Calculated properties

DFT (r2SCAN) run on zincblende boron phosphide, C_B, uncharged, spin magnetic moment 1 μB finished: C displacement from the ideal lattice site = 0.00 Å